Calculated properties

In (indium metal), (001) thin film, t ≈ 7 Å, outermost In atoms replaced with Fe by optB86b-vdW (remark: doubtful) => average DOS within approximately ±0.2 eV of the Fermi level 0.861 states/eV per atom